Computed values

1. Fe3Pt2Pd (P4/mmm, #123), parallel magnetic moments: r2SCAN meta-GGA density of states within about 0.4 eV of the Fermi level 0.619 states/eV per atom, spin polarisation near the Fermi level -57.90 %, largest spin moment on one atom 3.284 μB
2. Ti4CoCu8Al3 (P4/mmm), +0.8% biaxial strain in the (001) plane: HISS (remark: doubtful: the cells may be in different spin or electronic states, so their differences needn't come from the stated change) density of states within about 0.4 eV of the Fermi level 0.356 states/eV per atom, spin polarisation near the Fermi level 8.45 %, largest spin moment on one atom 2.362 μB
3. ordered Zr0.75Ti0.25Sb (P3m1, #156): mBEEF density of states within about 0.4 eV of the Fermi level 0.562 states/eV per atom
4. ordered InGaSn0.5Ge0.5Se3 (Amm2, #38): MGGAC density of states within about 0.4 eV of the Fermi level 0.325 states/eV per atom
5. Mg2Si (magnesium silicide) (Pnma, #62), -0.8% strain applied along the [001] axis: HSE06 hybrid DFT density of states within about 0.4 eV of the Fermi level 0.126 states/eV per atom
6. NbMoSe4 (P-3m1, #164): DFT (PBEsol) density of states within about 0.4 eV of the Fermi level 0.402 states/eV per atom
7. Fe3CoNi8 (Cmmm, #65), biaxial ε_∥ = +1%, (001) plane: HSE06 hybrid DFT density of states within about 0.4 eV of the Fermi level 0.208 states/eV per atom, spin polarisation near the Fermi level 4.29 %, largest spin moment on one atom 3.475 μB, energy relative to the unstrained cell 1.525 meV/atom, mean in-plane stress, positive in tension 2.256 GPa
8. ordered Ta4CoAl0.5Ga0.5 (P422, #89), biaxial ε_∥ = -2%, (001) plane: HSE06 hybrid DFT density of states within about 0.4 eV of the Fermi level 0.557 states/eV per atom, energy relative to the unstrained cell 19.13 meV/atom, mean in-plane stress, positive in tension -9.575 GPa